{"compound": "Sc at the Σ5 (210)[001] symmetric tilt grain boundary in fcc Rh", "system": "solute coverage of 1.24 nm⁻²", "method": "RPBE", "remark": "the same calculation in r2SCAN missed its lab check", "segregation energy at the most stable site, relative to the most stable site in bulk Rh (negative = bound) [eV]": -0.56}